Formula	Space group	System	Method	Result
Zn2CdMgBa2Se6	No. 12	+0.8% isotropic strain within the (010) plane	PBEsol	E(ε) − E(0) 0.622 meV atom⁻¹; average in-plane normal stress (+ tensile, − compressive) 0.493 GPa
ScSbF6	No. 12	-	r2SCAN50	calculated min. direct gap 8.793 eV